Simulation summary

## calcium magnesium tin oxide CaMgSn<sub>2</sub>O<sub>6</sub> [#146]
HSE06 results
computed band gap: 4.5 eV